The (100) surface of LaPdGeP (P4/nmm) (8.3 Å film) was studied in vdW-DF-cx (remark: doubtful: it includes the strain energy of another functional's geometry), where its specific surface energy equals 1.37 J m-2.
A (001)-oriented surface of Cu2Au (I41/amd) (film thickness 5.7 Å) was studied in hybrid DFT (HSE06) (remark: doubtful: it includes the strain energy of another functional's geometry), where its specific surface energy equals 1.07 J m-2.